* CaInLiS3 in No. 12: r2SCAN meta-GGA volume 20.1 Å³/atom
* SrPd2In5 in No. 71: DFT (PBEsol) formation energy per atom -0.49 eV atom⁻¹
* CuAl3P2Te2 in No. 115: r2SCAN meta-GGA (remark: doubtful) direction-averaged hole mass m_h (harmonic mean) 0.431 m_e
* RbIn4I5 in I4/m, +0.75% biaxial strain in the (001) plane: PBE0+SOC (remark: without LO-TO splitting) top zone-centre optical mode 99 cm-1
* GaSnSb in No. 164: DFT (PBEsol) lowest zone-center optical phonon frequency (negative if imaginary) 29.20 cm-1
* MgInAlO4 in R3m, +1% uniaxial strain along [0001]: r2SCAN+rVV10 calculated band gap E_g 3.22 eV
* Co2Pt2IrAl in No. 99, with the lattice vectors of Co2Pt2NiAl: r2SCAN meta-GGA magnetic moment 0.66 Bohr magnetons per atom
* Hf3TaN in No. 221: MACE-MPA-0 (machine-learned potential) G_Hill 62.68 GPa, aggregate Young's modulus Y (VRH) 168.0 GPa, stiffness matrix element C11 233.2 GPa, stiffness matrix element C12 145.7 GPa, stiffness matrix element C44 79.76 GPa, ν_VRH 0.340
* ZrAuAl in No. 194, uniaxial strain ∥ [11-20]: +1.5%: r2SCAN meta-GGA density of states N(E) averaged over approximately E_F ± 0.2 eV 0.766 states/eV per atom, elastic strain energy 2.531 meV atom⁻¹, σ (uniaxial, tension positive) 2.416 GPa
* Mg5Hg3S8 in P3m1: AM05 m_e* 0.16 m_e
* TaNb2Mo2Rh in I4mm: PET-MAD-S 1.6 (machine-learned potential) volume 16.5 Å³/atom
* BeZn2CdS4 in No. 111: DFT (PBEsol) direction-averaged hole mass m_h (harmonic mean) 0.408 m_e, G_Hill 32.88 GPa, aggregate Young's modulus Y (VRH) 86.43 GPa, maximum phonon frequency at Γ (simulation cell) 490.9 cm-1, enthalpy of mixing ΔH_mix from the P-43m end members BeCd3S4 and BeZn3S4 16.76 meV atom⁻¹, ν_VRH 0.314